At the r2SCAN+rVV10 level, a single Rh adatom at a B step (with a triangular microfacet) of Cu(111) (remark: the adatom is metastable, as it's lower once it enters or rearranges the surface) shows a distance to the nearest Cu atom (at the step's foot) of 2.44 Å, a Bader charge (at the step's foot) of -0.30 e and a magnitude of its Hirshfeld spin moment (at the step's foot) of 0.00 μB.